First-principles data

zincblende SiC, beryllium replacing silicon, defect charge -1, spin moment 1 μ_B, 1×10²⁰ defects per cm³, phonon-electron scattering not included by PBEsol (partly with r²SCAN force constants) + T-matrix and Boltzmann transport (remark: the same calculation in r2SCAN missed its lab check on dopants that give free carriers; the defect's scattering is probably a little low; leaves out scattering by the defect's spin or reorientation; from a small supercell, whose images affect the defect strongly; sensitive to a small gap between the defect's levels) → average phonon-defect scattering rate at 2 THz due to force-constant changes only 0.24 ns⁻¹, average phonon-defect scattering rate at 3 THz due to force-constant changes only 1.4 ns⁻¹, average phonon-defect scattering rate at 4 THz due to force-constant changes only 5.1 ns⁻¹, average phonon-defect scattering rate at 6 THz due to force-constant changes only 83 ns⁻¹, average phonon-defect scattering rate at 8 THz due to force-constant changes only 81 ns⁻¹, average phonon-defect scattering rate at 12 THz due to force-constant changes only 91 ns⁻¹